First-principles data

A neutral cesium interstitial in Cs2AsTe3 (P21/c) (24-site supercell, all Δμ = 0 relative to the elemental phases) was studied in PBEsol, where its defect formation energy equals -0.20 eV.
A neutral tin vacancy (site 1 of 6) in ordered Sn0.375Ge0.5625Si0.0625 (Cm) (32-site supercell, all Δμ = 0 relative to the elemental phases) was studied in LDA (remark: doubtful: a label or description may not fit the structure that was computed), where its defect formation energy equals 1.24 eV.
A neutral aluminum vacancy in MgV4AlC2 (P-6m2) (32-site supercell, all Δμ = 0 relative to the elemental phases) was studied in PBEsol, where its defect formation energy equals 3.10 eV.
Within PET-OMat-S (machine-learned potential), a neutral molybdenum vacancy (next to 3 C and 3 N) in TiMo3C2N2 (P-6m2) (32-site supercell, all Δμ = 0 relative to the elemental phases) is found to have a defect formation energy of 2.69 eV.
A neutral silicon vacancy (site 3 of 4) in ordered Sn0.0625Si0.4375Ge0.5 (Amm2) (48-site supercell, all Δμ = 0 relative to the elemental phases) was studied in HSE06 (remark: doubtful: it includes the strain energy of another functional's geometry), where its defect formation energy equals 3.74 eV.
Within LDA, a neutral potassium interstitial in KNa2SbCl6 (R3) (30-site supercell, all Δμ = 0 relative to the elemental phases) (remark: doubtful: it includes the strain energy of another functional's geometry) is found to have a defect formation energy of -0.79 eV.
A neutral arsenic-on-bismuth antisite defect in Pd5BiAs (P4/mmm) (28-site supercell, all Δμ = 0 relative to the elemental phases) was studied in optB88-vdW (remark: doubtful: it includes the strain energy of another functional's geometry), where its defect formation energy equals -0.16 eV.
A neutral silicon vacancy (site 5 of 13) in ordered Sn0.1875Si0.8125 (Cm) (32-site supercell, μ_Si at the Si-rich limit) was studied in optB88-vdW (remark: doubtful: it includes the strain energy of another functional's geometry), where its defect formation energy equals 1.38 eV.
Within MACE-MPA-0+D3(BJ) (machine-learned potential), a neutral rubidium vacancy in rubidium trichlorostannate (R-3) (30-site supercell, all Δμ = 0 relative to the elemental phases) is found to have a defect formation energy of 3.37 eV.
A neutral tin interstitial in CuSnSbSe3 (P21/m) (24-site supercell, all Δμ = 0 relative to the elemental phases) was studied in LDA, where its defect formation energy equals 0.90 eV.
Within PBEsol, a neutral indium vacancy in ZnInNO (Pca21) (32-site supercell, all Δμ = 0 relative to the elemental phases) is found to have a defect formation energy of 6.21 eV.
Within r²SCAN, a neutral nickel vacancy in MgScPdNi (F-43m) (32-site supercell, all Δμ = 0 relative to the elemental phases) is found to have a defect formation energy of 0.64 eV.